Q: What does r²SCAN give for BaCaRu2Ge2 [P4mm]?
A: The g(E_F) is 0.43 per eV per atom.

Task: estimate the r²SCAN result for TiPd4Au5 [P-1].
Answer: g(E_F) 0.50 per eV per atom

Q: What does r²SCAN give for Pd5TlSb [P4/mmm]?
A: The g(E_F) is 0.17 per eV per atom.

Task: estimate the r²SCAN result for LaCoZn [P-62m].
Answer: g(E_F) 0.66 per eV per atom

Task: estimate the r²SCAN result for Ru3IrO8 [Immm].
Answer: g(E_F) 0.39 per eV per atom

Task: estimate the r²SCAN result for Ni5GeP2 [Immm].
Answer: g(E_F) 0.59 per eV per atom

Task: estimate the r2SCAN+rVV10 result for Ba4Zn3Bi8 [P-4m2].
Answer: g(E_F) 0.45 per eV per atom

Task: estimate the r²SCAN result for Sc2Te [Pnma].
Answer: g(E_F) 0.80 per eV per atom

Task: estimate the r²SCAN result for Mg2Ag8Al [Immm].
Answer: g(E_F) 0.28 per eV per atom

Task: estimate the r²SCAN result for Ba2Au3Sn [Imm2].
Answer: g(E_F) 0.47 per eV per atom

Q: What does r2SCAN+rVV10 give for CuBi2 [C2/m]?
A: The g(E_F) is 0.39 per eV per atom.

Task: estimate the r²SCAN result for Sr2Mg12Al7 [P-3].
Answer: g(E_F) 0.36 per eV per atom

Task: estimate the r²SCAN result for SrTi2As2O [P4/mmm].
Answer: g(E_F) 0.24 per eV per atom

Task: estimate the r²SCAN result for MoCoGa [I4mm].
Answer: g(E_F) 0.45 per eV per atom

Q: What does r²SCAN give for La11Cu4Si6 [C2/m]?
A: The g(E_F) is 0.51 per eV per atom.

Q: What does r²SCAN give for Ba3RhAg2 [Pnma]?
A: The g(E_F) is 0.62 per eV per atom.

Q: What does r²SCAN give for CaCuAuSi2 [I-4m2]?
A: The g(E_F) is 0.26 per eV per atom.

Q: What does r²SCAN give for ZrRu3C [Pm-3m]?
A: The g(E_F) is 0.27 per eV per atom.

Q: What does r²SCAN give for Pd14AuSb [Amm2]?
A: The g(E_F) is 1.18 per eV per atom.

Q: What does r²SCAN give for Ba3Sr6Zn [P-3m1]?
A: The g(E_F) is 0.64 per eV per atom.

Task: estimate the r²SCAN result for YbPt3Ga2 [P6/mmm].
Answer: g(E_F) 0.46 per eV per atom

Q: What does r²SCAN give for Bi2IrO6 [P42/mnm]?
A: The g(E_F) is 0.17 per eV per atom.

Task: estimate the r²SCAN result for Hf4InAlC2 [P-6m2].
Answer: g(E_F) 0.25 per eV per atom

Q: What does r²SCAN give for YScIr [P-62m]?
A: The g(E_F) is 1.30 per eV per atom.